DFT results

Ti8N7 (space group No. 69) by r2SCAN -> total magnetic moment per atom 0.00 Bohr magnetons per atom